Crystal & Symmetry & Functional & Result \\
\hline
tetragonal intermetallic TiAg$_8$ & No. 139 & GGA-PBEsol & net moment 0.14 μB per atom \\
orthorhombic HfNb$_2$Sb (hafnium niobium antimonide) & No. 63 & HSE & calculated band gap 0.00 eV \\